First-principles data

Formula, Symmetry, System, Method, Result
ordered Ge0.25Si0.75, "P3m1, No. 156", pressure: 8 GPa, GFN1-xTB (tight binding), calculated energy gap 0.3 eV
Hg1 Na2 S4 Sn1, "I-4, No. 82", -, rev-vdW-DF2, E_form -0.7 eV per atom